Crystal; Case; Method; Remark; I_IR per cell (E ⊥ surface) [km/mol]
α-cristobalite SiO2(101) with 4.9 single silanols per nm²; band of the bend of OH bonded to Si (4 modes per cell) at the reacting site after the step O-H* + SiMe3Cl → O-SiMe2Cl* + CH4, 1.6 nm² cell; r2SCAN+rVV10; "not checked against measurements; the product may have lower forms"; 220
bare silicon (001) surface with a 2×1 reconstruction; "band of the bend of SiH bonded to two Cl and Si (the higher in wavenumber of 2 such; one mode per cell) at the reacting site after the step SiH2Cl2(g) → SiHCl2* + H* (at the two atoms of one dimer (bare Si and bare Si)), in-plane cell area of 2.4 nm²"; PBEsol; "not checked against measurements; the product may have lower forms"; 0.0
(0001)-oriented α-Al2O3 with a hydroxylated surface (15.3 bridging OH sites/nm²); "band of the bend of OH bonded to two Al (the 3rd highest in wavenumber of 3 such; one mode per cell) at the reacting site before the step O-H* + SiMe2(NMe2)2 → O-SiMe2(NMe2)* + HNMe2, in-plane cell area of 1.4 nm²"; rev-vdW-DF2; "not checked against measurements; less sure, as it couples to atoms that were held"; 5.9
β-Si3N4(0001) with surface densities of 6.0 nm⁻² for NH2 and 6.0 nm⁻² for NH; "band of the bend of NH bonded to two Si (mixed with the wag of NH2 bonded to Si; torsion of NH2 bonded to Si; the 3rd highest in wavenumber of 3 such; one mode per cell) at the reacting site after the step Mo(CO)6 → Mo(CO)5* + CO, in-plane cell area of 1.5 nm²"; PBEsol; "not checked against measurements; the product may have lower forms"; 2.5
AlN(10-10) with 1 ML NH2 atop surface Al and 1 ML H atop surface N (one per site); "band of the C-H stretch of CH3 bonded to N (the 2nd highest in wavenumber of 3 such; 2 modes per cell) at the reacting site after the step N-H* + Hf(NEtMe)4 → N-Hf(NEtMe)3* + HNEtMe, in-plane cell area of 0.9 nm²"; PBEsol; "not checked against measurements; the product may have lower forms"; 52